compound  symmetry  theory  lattice constant a [Å]  unit-cell edge length c [Å]
Ag2Cr3TaS8  R-3m, #166  r2SCAN  7.308  17.52